DFT results

Crystal, Case, Theory, Remark, Result
amorphous In-Ga-Zn oxide (In:Ga:Zn = 2:2:1), "In atom (bonded to 5 O; to 6 O without the defect; 3.70 Å from the defect) at interstitial H (charge +1; as a hydroxyl; nearest metals Ga at 2.4 Å, In at 2.5 Å, Ga at 2.7 Å, Ga at 2.8 Å and In at 3.2 Å)", r2SCAN, "such values missed their lab check, which had only other elements; a learned potential made the glass", ¹¹⁵In nuclear quadrupole coupling constant (C_Q) -216 MHz; quadrupolar asymmetry parameter ηQ 0.36
amorphous In-Ga-Zn-O (In:Ga:Zn = 4:2:3), "In atom (with a share of the trapped electrons; neighbours O at 2.13, 2.15, 2.16 and 2.37 Å; nearest metal Zn at 2.78 Å; 2.76 Å from the defect) at an O vacancy holding one H (charge -1; as H on metal; the missing O was bonded to 2 In and 2 Zn; nearest metals In at 2.1 Å, Zn at 2.2 Å, Zn at 2.3 Å, In at 2.4 Å and In at 2.8 Å)", HSE06 on r2SCAN geometries, "such values missed their lab check, which had only other elements; a learned potential made the glass; it may ionize in a larger cell; metals trap two of the electrons, and in HSE06 such forms are almost never as stable as charge +1", ¹¹⁵In nuclear quadrupole coupling constant (C_Q) 313 MHz; quadrupolar asymmetry parameter ηQ 0.43
a-In-Ga-O (cation ratio In:Ga = 3:1), "In atom (bonded to 6 O at 2.11 to 2.32 Å), undefected host, quenched structure no. 3", HSE06 on r2SCAN geometries, "such values missed their lab check, which had only other elements; a learned potential made the glass", ¹¹⁵In nuclear quadrupole coupling constant (C_Q) 192 MHz
amorphous In-Ga-Zn-O (In:Ga:Zn = 1:1:4), "In atom (bonded to 5 O at 2.08 to 2.37 Å), undefected host, quenched structure no. 4", LAK on r2SCAN geometries, "such values missed their lab check, which had only other elements; a learned potential made the glass", ¹¹⁵In nuclear quadrupole coupling constant (C_Q) -233 MHz
amorphous In-Ga-Zn-O (In:Ga:Zn = 5:1:3), "In atom (with a share of the trapped electrons; neighbours O at 2.21, 2.21, 2.22, 2.22 and 2.27 Å; nearest metal In at 2.84 Å; 2.5 Å from the defect) at an O vacancy holding one H (charge -1; as H on metal; the missing O was bonded to 3 In and 1 Zn; nearest metals In at 1.9 Å, Zn at 2.3 Å, In at 2.3 Å, In at 2.5 Å and In at 3.7 Å)", r2SCAN, "such values missed their lab check, which had only other elements; a learned potential made the glass; it may ionize in a larger cell; metals trap two of the electrons, and in HSE06 such forms are almost never as stable as charge +1", ¹¹⁵In nuclear quadrupole coupling constant (C_Q) 86 MHz; quadrupolar asymmetry parameter ηQ 0.83
"a-InGaZnO₄ (low density, 5.53 g/cc)", "In atom (neighbours O at 2.09, 2.15, 2.17, 2.19, 2.20 and 2.49 Å; nearest metal In at 3.25 Å; 2.77 Å from the defect) at interstitial H (charge +1; as a hydroxyl; nearest metals In at 2.6 Å, Zn at 2.7 Å, In at 2.8 Å, Ga at 3.0 Å and In at 3.1 Å)", r2SCAN, "such values missed their lab check, which had only other elements; a learned potential made the glass; the sign means little, as η is near 1", ¹¹⁵In nuclear quadrupole coupling constant (C_Q) -199 MHz; quadrupolar asymmetry parameter ηQ 0.99
a-In-Zn-O (cation ratio In:Zn = 1:1), "In atom (with a share of the trapped electrons; neighbours O at 2.16, 2.17 and 2.17 Å; nearest metal In at 2.93 Å; 3.91 Å from the defect) at interstitial H (charge -1; as a hydroxyl; nearest metals Zn at 2.5 Å, Zn at 2.5 Å, Zn at 2.6 Å, In at 2.6 Å and In at 2.6 Å)", LAK on r2SCAN geometries, "such values missed their lab check, which had only other elements; a learned potential made the glass; metals trap two of the electrons, and in HSE06 such forms are almost never as stable as charge +1", ¹¹⁵In nuclear quadrupole coupling constant (C_Q) -362 MHz; quadrupolar asymmetry parameter ηQ 0.18
amorphous In-Ga-Zn oxide (In:Ga:Zn = 3:1:1), "In atom (bonded to 6 O at 2.07 to 2.36 Å), defect-free, quenched sample 2", r2SCAN with semicore states, "such values missed their lab check, which had only other elements; a learned potential made the glass", ¹¹⁵In nuclear quadrupole coupling constant (C_Q) 219 MHz
amorphous In-Ga-Zn oxide (In:Ga:Zn = 4:1:1), "In atom (bonded to 4 O at 2.04 to 2.13 Å), defect-free, quenched sample 1", r2SCAN with semicore states, "such values missed their lab check, which had only other elements; a learned potential made the glass", ¹¹⁵In nuclear quadrupole coupling constant (C_Q) -285 MHz
amorphous In-Ga-Zn-O (In:Ga:Zn = 10:1:1), "In atom (bonded to 6 O; 3.11 Å from the defect) at interstitial H (charge +1; as a hydroxyl; nearest metals In at 2.5 Å, In at 2.6 Å, In at 2.7 Å, In at 2.9 Å and In at 3.1 Å)", LAK on r2SCAN geometries, "such values missed their lab check, which had only other elements; a learned potential made the glass; includes a lasting rearrangement of the glass", ¹¹⁵In nuclear quadrupole coupling constant (C_Q) -209 MHz
amorphous In-Ga-Zn oxide (In:Ga:Zn = 1:1:2), "In atom (bonded to 5 O at 2.03 to 2.27 Å), defect-free, quenched sample 2", r2SCAN with semicore states, "such values missed their lab check, which had only other elements; a learned potential made the glass", ¹¹⁵In nuclear quadrupole coupling constant (C_Q) 342 MHz
a-In-Zn-O (cation ratio In:Zn = 1:2), "In atom (bonded to 5 O and 1 H; to 5 O without the defect; 1.96 Å from the defect) at interstitial H (charge -1; as H on metal; nearest metals Zn at 1.6 Å, In at 2.0 Å, Zn at 2.3 Å, Zn at 2.8 Å and In at 3.3 Å)", r2SCAN, "such values missed their lab check, which had only other elements; a learned potential made the glass; usually not the lowest form at this charge", ¹¹⁵In nuclear quadrupole coupling constant (C_Q) 156 MHz; quadrupolar asymmetry parameter ηQ 0.55
amorphous In₂O₃, "In atom (bonded to 5 O; 2.92 Å from the defect) at an O vacancy holding one H (charge -1; as H on metal; the missing O was bonded to 3 In; nearest metals In at 1.8 Å, In at 1.9 Å, In at 2.2 Å, In at 3.5 Å and In at 3.5 Å)", LAK on r2SCAN geometries, "such values missed their lab check, which had only other elements; a learned potential made the glass; it may ionize in a larger cell; metals trap two of the electrons, and in HSE06 such forms are almost never as stable as charge +1", ¹¹⁵In nuclear quadrupole coupling constant (C_Q) -240 MHz
a-In-Ga-O (cation ratio In:Ga = 1:1), "In atom (bonded to 6 O and 1 H; to 6 O without the defect; 2.33 Å from the defect) at interstitial H (charge -1; as H on metal; nearest metals In at 1.9 Å, In at 2.3 Å, In at 2.7 Å, In at 3.2 Å and Ga at 3.4 Å)", r2SCAN, "such values missed their lab check, which had only other elements; a learned potential made the glass; usually not the lowest form at this charge", ¹¹⁵In nuclear quadrupole coupling constant (C_Q) -176 MHz; quadrupolar asymmetry parameter ηQ 0.88
a-In-Zn-O (cation ratio In:Zn = 1:5), "In atom (with a share of the trapped electrons; neighbours O at 2.13, 2.14, 2.17 and 2.20 Å; nearest metal Zn at 2.68 Å; 2.29 Å from the defect) at an O vacancy (charge 0; the missing O was bonded to 1 In and 4 Zn; nearest metals Zn at 1.7 Å, Zn at 1.7 Å, In at 2.3 Å, Zn at 2.3 Å and Zn at 2.4 Å)", r2SCAN, "such values missed their lab check, which had only other elements; a learned potential made the glass; it may ionize in a larger cell", ¹¹⁵In nuclear quadrupole coupling constant (C_Q) 133 MHz; quadrupolar asymmetry parameter ηQ 0.82
amorphous In-Ga-Zn-O (In:Ga:Zn = 1:3:2), "In atom (bonded to 5 O; 2.49 Å from the defect) at interstitial H (charge +1; as a hydroxyl; nearest metals Zn at 2.5 Å, In at 2.5 Å, Ga at 2.5 Å, Zn at 2.6 Å and In at 2.7 Å)", LAK on r2SCAN geometries, "such values missed their lab check, which had only other elements; a learned potential made the glass", ¹¹⁵In nuclear quadrupole coupling constant (C_Q) 212 MHz
amorphous In-Ga-Zn-O (In:Ga:Zn = 2:3:1), "In atom (bonded to 6 O at 2.04 to 2.33 Å), undefected host, quenched structure no. 1", HSE06 on r2SCAN geometries, "such values missed their lab check, which had only other elements; a learned potential made the glass; the sign means little, as η is near 1", ¹¹⁵In nuclear quadrupole coupling constant (C_Q) -171 MHz
amorphous In-Ga-Zn-O (In:Ga:Zn = 1:2:1), "In atom (bonded to 5 O; 3.94 Å from the defect) at an O vacancy (charge 0; the missing O was bonded to 1 In, 2 Ga and 1 Zn; nearest metals Ga at 1.6 Å, In at 1.7 Å, Ga at 2.5 Å, Zn at 2.6 Å and In at 3.8 Å)", HSE06 on r2SCAN geometries, "such values missed their lab check, which had only other elements; a learned potential made the glass", ¹¹⁵In nuclear quadrupole coupling constant (C_Q) 322 MHz
amorphous In-Ga-Zn-O (In:Ga:Zn = 3:1:2), "In atom (bonded to 4 O; 3.50 Å from the defect) at interstitial H (charge +1; as a hydroxyl; nearest metals Ga at 2.7 Å, In at 2.8 Å, In at 2.8 Å, In at 2.8 Å and Zn at 2.9 Å)", r2SCAN, "such values missed their lab check, which had only other elements; a learned potential made the glass; includes a lasting rearrangement of the glass", ¹¹⁵In nuclear quadrupole coupling constant (C_Q) 188 MHz; quadrupolar asymmetry parameter ηQ 0.79
a-In-Zn-O (cation ratio In:Zn = 5:1), "In atom (bonded to 4 O at 2.01 to 2.13 Å), undefected host, quenched structure no. 1", r2SCAN, "such values missed their lab check, which had only other elements; a learned potential made the glass", ¹¹⁵In nuclear quadrupole coupling constant (C_Q) 310 MHz; quadrupolar asymmetry parameter ηQ 0.71
a-In-Ga-O (cation ratio In:Ga = 1:5), "In atom (bonded to 6 O; 3.51 Å from the defect) at an O vacancy holding one H (charge -1; as H on metal; the missing O was bonded to 1 In and 3 Ga; nearest metals Ga at 1.5 Å, Ga at 2.1 Å, Ga at 2.1 Å, In at 2.3 Å and In at 3.5 Å)", r2SCAN, "such values missed their lab check, which had only other elements; a learned potential made the glass; metals trap two of the electrons, and in HSE06 such forms are almost never as stable as charge +1; the sign means little, as η is near 1", ¹¹⁵In nuclear quadrupole coupling constant (C_Q) -147 MHz; quadrupolar asymmetry parameter ηQ 0.91
a-In-Zn-O (cation ratio In:Zn = 1:3), "In atom (bonded to 6 O; 2.59 Å from the defect) at an O vacancy (charge +2; the missing O was bonded to 3 In and 1 Zn; nearest metals In at 2.0 Å, In at 2.2 Å, In at 2.6 Å, Zn at 2.8 Å and Zn at 2.9 Å)", r2SCAN, "such values missed their lab check, which had only other elements; a learned potential made the glass; includes a lasting rearrangement of the glass; the sign means little, as η is near 1", ¹¹⁵In nuclear quadrupole coupling constant (C_Q) 133 MHz; quadrupolar asymmetry parameter ηQ 0.99
amorphous In-Ga-Zn-O (In:Ga:Zn = 5:1:6), "In atom (neighbours O at 2.06, 2.10, 2.20 and 2.28 Å; H at 1.80 Å; nearest metal Zn at 2.97 Å; 1.8 Å from the defect) at an O vacancy holding one H (charge +1; as H on metal; the missing O was bonded to 2 In and 2 Zn; nearest metals Zn at 2.0 Å, In at 2.3 Å, Zn at 2.4 Å, In at 2.5 Å and Zn at 2.9 Å)", r2SCAN, "such values missed their lab check, which had only other elements; a learned potential made the glass", ¹¹⁵In nuclear quadrupole coupling constant (C_Q) -221 MHz; quadrupolar asymmetry parameter ηQ 0.41
amorphous In-Zn oxide (In:Zn = 2:1), "In atom (bonded to 6 O; 3.28 Å from the defect) at an O vacancy (charge 0; the missing O was bonded to 3 In; nearest metals In at 1.7 Å, In at 1.8 Å, In at 2.8 Å, In at 3.3 Å and In at 3.7 Å)", HSE06 on r2SCAN geometries, "such values missed their lab check, which had only other elements; a learned potential made the glass", ¹¹⁵In nuclear quadrupole coupling constant (C_Q) -214 MHz